Simulation summary

The (010) surface of Ag2SnSe3 (Imm2) (12.6 Å film) was studied in GGA-PBEsol, where its ionisation energy equals 4.9 eV.